Calculated properties

Within HSE06, Ni at an interstitial site in hafnon (hafnium(IV) silicate) (minimum-energy geometry along the jump path) (remark: not checked against measurements) is found to have a V$_{rel}$ (q = 0) of 6.6 Å^3.
Within HSE06, a complex of Na at an interstitial site and substitutional Au in diamond cubic elemental silicon (space group Fd$\bar{3}$m) (lowest-energy configuration for each charge state) is found to have a lowest diagonal component of the elastic dipole tensor in its principal axes, for charge state -1 and a Fermi level at the valence band edge (positive if it swells the crystal) of 4.9 eV, a median eigenvalue of P$_{ij}$ for q = -1 and E$_F$ = E$_v$ (positive = lattice expansion) of 12.8 eV and a largest eigenvalue of the defect force-dipole tensor at charge -1, with the Fermi level at the valence band edge (positive when the defect expands the lattice) of 14.0 eV.
Within r2SCAN, the 13 non-hydroxyl O atoms (those within 4 Å of the defect) at interstitial H (charge +1; as a hydroxyl; nearest metals Zn at 2.5 Å, In at 2.6 Å, Zn at 2.7 Å, Ga at 2.9 Å and Zn at 2.9 Å) in a-In–Ga–Zn–O with cation ratio In:Ga:Zn = 2:1:1 (remark: not checked against measurements; a learned potential made the glass; includes a lasting rearrangement of the glass; without the cell's charged background, about 0.2 eV higher per unit of positive charge) is found to have an average initial-state O 1s core-level binding energy shift relative to the same atoms in the defect-free structure of 0.09 eV.
adsorbed Y atom (Y_ad) on free-standing monolayer 1T-PtSe$_2$ was studied in HSE06 (remark: the same atoms are lower as another defect; such sites, shapes and spins missed their lab check), where its net spin magnetic moment (q = +2) equals 1 μB, its nearest-neighbor Y–Se distance in charge state +2 equals 2.59 angstrom, its Y atom height h relative to the outer atomic plane of the sheet at charge +2 equals 1.20 angstrom, its Bader charge on Y (q = +2) equals 1.88 e, its net spin magnetic moment (q = +1) equals 0.0 μB and its nearest-neighbor Y–Se distance in charge state +1 equals 2.62 angstrom.